First-principles data

Formula; Space group; Case; Method; Remark; Result; measured
AuPdV(110) slab; I4mm; 7.8 Å thick film; LDA; -; work function 4.7 eV; -
RuTaSi(010) slab; Pnma; 5.8 Å thick film; r²SCAN; -; density of states within about 0.2 eV of the Fermi level 0.857 states/eV per atom; -
Ca2AgGaSe4; I-42m; -; PET-OMat-S (machine-learned potential); -; volume 31 Å³ per atom; -
Nb6WCN6; P3m1; Ta substituting for Nb (site 2 of 6), 16.7% Ta; MS0; -; density of states within about 0.4 eV of the Fermi level 0.133 states/eV per atom; -
Ga6InAs5Sb2; Imm2; V_As× (site 5 of 5), 28-atom supercell, referenced to the pure elements; HSE; doubtful: it includes the strain energy of another functional's geometry; formation energy 3.4 eV; -
CuMnTi4; P4/mmm; Zr_Ti (13-fold site), on 1 of 16 sublattice sites; GGA-PBEsol; -; substitution energy 0.5 eV; -
SiO2; Ibam; Ge_Si (site 1 of 2), on 1 of 18 sublattice sites; r²SCAN+rVV10; -; "computed widest gap near the Fermi level 6.163 eV; computed gap between filled and empty levels 6.163 eV"; undoped SiO2 (phase not stated): band gap = 9.0 eV (300 K)
Ni4ZrHf2As4; I-42m; -; MACE-MPA-0+D3(BJ) (machine-learned potential); -; formation energy -0.7 eV per atom; -
VTiAs; P4/nmm; -; MACE-MPA-0 (machine-learned potential); doubtful: the cell is unstable against strain in DFT; "shear modulus (Hill average) 54.16 GPa; Young's modulus (Hill average) 143.7 GPa; elastic constant C11 181.0 GPa; elastic constant C12 162.2 GPa; elastic constant C13 73.93 GPa; elastic constant C33 262.2 GPa"; -
Ir6FeRu; P4/mmm; Os_Fe, on 1 of 4 sublattice sites; r²SCAN; -; "lattice constant a 3.824 Å; lattice constant c 7.642 Å; mean distance from the doped site to its 12 nearest neighbours 2.698 Å; change in volume per atom 0.240 %"; -
TiCl2; Fmm2; Zr_Ti, on 1 of 12 sublattice sites; HSE06+D3(BJ); doubtful: it includes the strain energy of another functional's geometry; substitution energy -0.5 eV; -
MgCN2(11-20) slab; P63/mmc; 6.5 Å thick film; r²SCAN; -; surface energy 0.8 J/m²; -
In3TeSeS2; P-1; -; LDA; doubtful: it includes the strain energy of another functional's geometry; formation energy -0.6 eV per atom; -
AlGa2Mg3; Ibam; -; HSE; -; density of states within about 0.4 eV of the Fermi level 0.270 states/eV per atom; -
PdSbF6; Fm-3m; neutral Pd interstitial, 32-atom cell, from the pure elements; GGA-PBEsol; -; formation energy 3.1 eV; -
Ba2SrRuSb2O6; P-3m1; -; MACE-MPA-0 (machine-learned potential); -; "elastic constant C44 11.11 GPa; highest zone-centre vibration of the computed cell 420.7 cm⁻¹; Poisson's ratio (Hill average) 0.389; longitudinal speed of sound in a polycrystal 3.699 km/s; transverse speed of sound in a polycrystal 1.575 km/s; elastic Debye temperature 204.4 K"; -